formula  space group  case  functional  remark  result
cubic HfN  Fm-3m  freestanding nanowire (growth direction [110], diameter 1.05 nm), 24 atoms per repeat, as Hf12N12  r2SCAN  not checked against measurements; magnetic here, unlike the bulk, perhaps spuriously  excess energy with respect to bulk at 0 K 0.676 eV per atom; excess energy per unit nominal surface area at 0 K 2.48 J m⁻²
cubic Nb  Im-3m  freestanding nanowire (growth direction [100], diameter 2.05 nm), 60 atoms per repeat  PBEsol on rescaled r2SCAN geometries  not checked against measurements  excess energy with respect to bulk at 0 K 0.540 eV per atom; excess energy per unit nominal surface area at 0 K 2.48 J m⁻²
orthorhombic TiSi2  Cmcm  freestanding nanowire (growth direction [001], diameter 0.45 nm), 4 atoms per repeat, as TiSi3  RPBE on rescaled r2SCAN geometries  not checked against measurements; partly reconstructed from the ideal cut  per-atom excess energy E_exc vs. bulk (0 K, extra atoms vs. diamond Si) 1.517 eV per atom; E_excess/A_nominal at 0 K (surplus atoms vs. diamond Si) 1.89 J m⁻²
hexagonal Co  P6_3/mmc  freestanding nanowire (growth direction [0001], diameter 1.34 nm), 54 atoms per repeat  PBEsol  not checked against measurements  excess energy with respect to bulk at 0 K 0.560 eV per atom; excess energy per unit nominal surface area at 0 K 2.91 J m⁻²
TaN  Fm-3m  free-standing 0.47 nm thick (110) film, 3 atomic layers  r2SCAN  not checked against measurements; magnetic here, unlike the bulk, perhaps spuriously  excess energy with respect to bulk at 0 K 0.600 eV per atom; excess energy per unit nominal surface area at 0 K 2.11 J m⁻²
cubic Nb3Al  Pm-3n  freestanding 0.72 nm thick membrane with (100) surface orientation, made, 5 atomic layers, both faces Al/Nb-terminated  RPBE on rescaled r2SCAN geometries  not checked against measurements  energy ΔE above the bulk crystal at T = 0 K with Al metal as the reservoir for atoms in excess of stoichiometry 0.539 eV per atom; E_excess/A_nominal at 0 K (surplus atoms vs. metallic Al) 1.73 J m⁻²
orthorhombic PdSi  Pnma  freestanding 1.84 nm thick membrane with (001) surface orientation, made, 24 atomic layers, both faces Si-terminated and cut 0.73 Å above the next Pd layer  r2SCAN  not checked against measurements  excess energy with respect to bulk at 0 K 0.168 eV per atom; excess energy per unit nominal surface area at 0 K 1.67 J m⁻²
trigonal Pt2Al3  P-3m1  freestanding 3.11 nm thick membrane with (0001) surface orientation, made, 30 atomic layers, both faces Al-terminated and cut 0.97 Å above the next Pt layer  r2SCAN  not checked against measurements  excess energy with respect to bulk at 0 K 0.103 eV per atom; excess energy per unit nominal surface area at 0 K 1.62 J m⁻²
hexagonal Re  P6_3/mmc  freestanding nanowire (growth direction [10-10], diameter 1.05 nm), 28 atoms per repeat  RPBE on rescaled r2SCAN geometries  not checked against measurements  excess energy with respect to bulk at 0 K 1.106 eV per atom; excess energy per unit nominal surface area at 0 K 3.10 J m⁻²
hexagonal Ti  P6_3/mmc  freestanding nanowire (growth direction [10-10], diameter 0.42 nm), 4 atoms per repeat  RPBE on rescaled r2SCAN geometries  not checked against measurements  excess energy with respect to bulk at 0 K 2.107 eV per atom; excess energy per unit nominal surface area at 0 K 1.99 J m⁻²
cubic ScAl  Pm-3m  freestanding nanowire (growth direction [110], diameter 0.45 nm), 4 atoms per repeat, as Al2Sc2  PBEsol on rescaled r2SCAN geometries  not checked against measurements  excess energy with respect to bulk at 0 K 1.897 eV per atom; excess energy per unit nominal surface area at 0 K 1.82 J m⁻²